| Formula | Space group | observed | Method | Result |
|---|---|---|---|---|
| tetragonal cupric chromite | I41/amd, no. 141 | formation enthalpy = -1293.3 kJ/mol (tetragonal, 298 K) | r2SCANh | formation energy per atom -2.02 eV/atom |
| β-potassium silyl | - | - | DFT-r2SCAN | relative mass loss Δm/m0 for the first H2 release step 2.87 % |
| monoclinic Ba2P7I | P21/m, no. 11 | - | DFT-r2SCAN | magnetic moment per atom 0.00 Bohr magnetons per atom |
| rhombohedral ZnGaPS | R3m, no. 160 | - | AFQMC on cohesion (against r2SCAN+rVV10) | auxiliary-field quantum Monte Carlo correction to the cohesive energy -0.09 eV/atom |